Simulation summary

CaFeCoAs₂ in I4̄m2, tetragonal, (100) facet, 7.8 Å film | DFT (PBE) (remark: doubtful) | mean NN distance: 2.424 Å | distance between the top and bottom atomic planes of the slab: 7.543 Å | minimum atomic pair distance r_min: 2.250 Å
In₃P₂Sb in P3m1, trigonal, (112̄0) facet, 6.5 Å film | DFT (PBEsol) | mean NN distance: 2.581 Å | distance between the top and bottom atomic planes of the slab: 5.264 Å | minimum atomic pair distance r_min: 2.513 Å
ordered In₀.₂Ga₀.₈As in Imm2, orthorhombic, (100) facet, 6.2 Å film | DFT (PBE) | mean NN distance: 2.498 Å | distance between the top and bottom atomic planes of the slab: 4.824 Å | minimum atomic pair distance r_min: 2.461 Å
ScVB₂ in Pmn2₁, orthorhombic, (100) facet, 4.6 Å film | DFT (PBEsol) | mean NN distance: 1.992 Å | distance between the top and bottom atomic planes of the slab: 3.533 Å | minimum atomic pair distance r_min: 1.721 Å